Within B2GP-PLYP-D3(BJ)//ωB97X-D3(BJ), dissociative electron attachment to gas-phase CaI yielding I⁻ and Ca (remark: not checked against measurements) is found to have a thermochemical threshold E_th(0 K) of -0.06 eV.

Within transition-state theory on rev-vdW-DF2//r2SCAN+rVV10, the reaction SiH2Cl* → SiHCl* + H* (decomposition of an adsorbed fragment; the group's H moves to a surface Si atom that is three or more bonds from its site, and its Si atom bonds to a surface Si atom that is two bonds from its site) at the two atoms of one dimer (Si-SiH2Cl and Si-Cl) on Si(001)-2×1 surface with a single subsurface P atom beneath the reactive site, otherwise clean (slab model with a 2.36 nm² lateral cell) (remark: r2SCAN+rVV10 missed its lab check on barriers; a bare dimer is flat rather than buckled in some state; a spin crossing wasn't calculated; its electronic state is in doubt) is found to have a log10(k/s⁻¹) at 400 °C of 6.4, a log10(k/s⁻¹) at 600 °C of 7.9, a log10(k/s⁻¹) at 800 °C of 8.8 and a log10(k/s⁻¹) at 1000 °C of 9.5.

Within rev-vdW-DF2, an ordered monolayer of the carboxylic acid C13H26O2 (R-COOH → RCOO* + ½ H2, R = dodecyl) on bare Cu(111) (4.55 molecules per nm², 1 per cell) (remark: not checked against measurements) is found to have a ΔE_rxn per molecule (vs uncoated surface + gas, negative if favourable) of -1.56 eV, a SAM formation energy per area vs the unfunctionalized surface and gas-phase precursor (favorable when negative) of -7.1 eV/nm² and a work function Φ of the uncoated substrate of 5.06 eV.

A C atom (bonded to H and 2 C, and to Ir of the surface) of intact adsorbed MgCp2 on Ir(111)-(2×2) with 0.25 ML of O in fcc sites (adsorbate coverage of 0.98 per nm²) was studied in RPBE ΔSCF on r2SCAN+rVV10 geometries (remark: its lab check passed, but had no case like this; partly dissociated, with a bond stretched by over 18%), where its BE(C 1s) relative to the Fermi edge with single-line experimental calibration equals 283.78 eV.